First-principles data

At the RPBE on r2SCAN+rVV10 geometries level, one Au atom on free-standing monolayer 1H-MoS2 with three empty S columns about one ring (remark: not checked against measurements; leaving the opening costs more) shows a cross-layer diffusion barrier starting at the landing site of 1.94 eV.
At the rev-vdW-DF2 on r2SCAN+rVV10 geometries level, one Ti atom on free-standing monolayer 1H-MoS2 with two neighbouring empty S columns (remark: not checked against measurements; leaving the opening costs more) shows a cross-layer diffusion barrier starting at the landing site of 1.90 eV.